Computed values

HSE06 predicts that Mn1 O4 Ta1 in P1̄, triclinic has a highest vibration at Γ, without the longitudinal shift, in HSE06 of 833 cm⁻¹, a strength of the strongest infrared line in HSE06 of 1150 km/mol per formula unit, a strength per volume of all the infrared lines in HSE06 of 117.61 km/mol per Å³ and a share of the strongest infrared line in the strength of all, in HSE06 of 15 %.
HSE06 predicts that Al1 Ga3 Sb4 in P4̄3m, cubic has a highest vibration at Γ, without the longitudinal shift, in HSE06 of 320 cm⁻¹, a strength of the strongest infrared line in HSE06 of 615 km/mol per formula unit, a strength per volume of all the infrared lines in HSE06 of 4.51 km/mol per Å³, a share of the strongest infrared line in the strength of all, in HSE06 of 59 % and a frequency of the strongest infrared line in HSE06 of 219 cm⁻¹.
HSE06 gives chalcopyrite AgAlSe2 in I-42d a highest vibration at Γ, without the longitudinal shift, in HSE06 of 362 cm⁻¹, a scattering efficiency of the strongest Raman line between 150 and 450 cm⁻¹ in HSE06 of 734.7 10⁻⁹ per cm and steradian, a scattering efficiency of all the Raman lines between 150 and 450 cm⁻¹, longitudinal ones aside, in HSE06 of 838.0 10⁻⁹ per cm and steradian, a share of the strongest Raman line between 150 and 450 cm⁻¹ in the spectrum's area, in HSE06 of 56 % and a strongest Raman line between 150 and 450 cm⁻¹ in HSE06 of 173 cm⁻¹.
HSE06+D3 gives I1 La1 S1 in Pbca, orthorhombic a highest vibration at Γ, without the longitudinal shift, in HSE06 of 320 cm⁻¹, a scattering efficiency of the strongest Raman line above 50 cm⁻¹ in HSE06 of 198.5 10⁻⁹ per cm and steradian, a share of the strongest Raman line in the spectrum's area, in HSE06 of 25 %, a scattering efficiency of all the Raman lines above 50 cm⁻¹, longitudinal ones aside, in HSE06 of 794.7 10⁻⁹ per cm and steradian and a frequency of the strongest Raman line in HSE06 of 196 cm⁻¹.
HSE06 predicts that Al2 Se3 in Cc, monoclinic has a highest vibration at Γ, without the longitudinal shift, in HSE06 of 427 cm⁻¹, a scattering efficiency of the strongest Raman line between 150 and 450 cm⁻¹ in HSE06 of 896.7 10⁻⁹ per cm and steradian, a scattering efficiency of all the Raman lines between 150 and 450 cm⁻¹, longitudinal ones aside, in HSE06 of 1044.5 10⁻⁹ per cm and steradian, a share of the strongest Raman line between 150 and 450 cm⁻¹ in the spectrum's area, in HSE06 of 48 % and a strongest Raman line between 150 and 450 cm⁻¹ in HSE06 of 153 cm⁻¹.
HSE06 predicts that CaLaGa3OS6 in P21 has a highest vibration at Γ, without the longitudinal shift, in HSE06 of 647 cm⁻¹, a scattering efficiency of the strongest Raman line between 150 and 450 cm⁻¹ in HSE06 of 277.8 10⁻⁹ per cm and steradian, a scattering efficiency of all the Raman lines between 150 and 450 cm⁻¹, longitudinal ones aside, in HSE06 of 1085.8 10⁻⁹ per cm and steradian, a share of the strongest Raman line between 150 and 450 cm⁻¹ in the spectrum's area, in HSE06 of 20 % and a strongest Raman line between 150 and 450 cm⁻¹ in HSE06 of 322 cm⁻¹.
HSE06 gives Ba2CoGe2O7 in P-421m a highest vibration at Γ, without the longitudinal shift, in HSE06 of 846 cm⁻¹, a strength of the strongest infrared line in HSE06 of 1529 km/mol per formula unit, a strength per volume of all the infrared lines in HSE06 of 32.34 km/mol per Å³ and a share of the strongest infrared line in the strength of all, in HSE06 of 24 %.
HSE06+D3 gives I3 Li1 Pb1 in Cmc2₁, orthorhombic a highest vibration at Γ, without the longitudinal shift, in HSE06 of 329 cm⁻¹, a share of the strongest infrared line in the strength of all, in HSE06 of 30 %, a strength of the strongest infrared line in HSE06 of 237 km/mol per formula unit, a strength per volume of all the infrared lines in HSE06 of 4.26 km/mol per Å³ and a frequency of the strongest infrared line in HSE06 of 326 cm⁻¹.